When a (100)-oriented IrNiGe2 surface (Pmn21, No. 31) (7.2 Å thick film) is calculated with DFT-PBE (remark: doubtful: it includes the strain energy of another functional's geometry), the specific surface energy is 1.57 J m-2.
When Nb2CrB2 (P4/mbm) is calculated with DFT-r2SCAN, the density of states within about 0.4 eV of the Fermi energy is 0.319 states/eV per atom.
We ran DFT-PBE on an As-for-Se substitution (site 1 of 2) in Zn3SSe2 (P3m1, No. 156) (1 in every 8 substituted) (remark: doubtful: the moment doesn't fit the electron count, so bands are partly filled on this k-mesh) and found that its cell spin magnetic moment is 0.556 μB and its largest local magnetic moment (spin contribution) is 0.115 μB.
We ran DFT-PBEsol on a (11-20)-oriented rhombohedral LaOF surface (6.0 Å thick film) and found that its mean NN distance is 2.381 angstrom, its slab thickness between the outermost nuclei is 4.064 angstrom and its minimum interatomic distance is 2.293 angstrom.